{"formula": "Zr3TaSi2", "sg": "Fmm2", "xc": "PBEsol", "K0 [GPa]": 156}
{"formula": "Ta8W", "sg": "I4/mmm", "xc": "EAM (force field)", "K0 [GPa]": 202}
{"formula": "MnCo3Ni4Al8", "sg": "I4/mmm", "xc": "r2SCAN", "remark": "doubtful", "K0 [GPa]": 166}
{"formula": "RbKScSbTe4", "sg": "P2/m", "xc": "PET-OMAD-S+D3(BJ) (machine-learned potential)", "K0 [GPa]": 35}
{"formula": "Co4In4Sn2BiSb", "sg": "Pm", "xc": "PET-OMat-S (machine-learned potential)", "K0 [GPa]": 81}
{"formula": "NiAgCu2", "sg": "R-3m", "xc": "r2SCAN", "K0 [GPa]": 153}
{"formula": "Ag2Ga2STe3", "sg": "C2", "xc": "HSE06", "K0 [GPa]": 47}
{"formula": "Ba2SrMg3O6", "sg": "C2", "xc": "PBEsol", "K0 [GPa]": 87}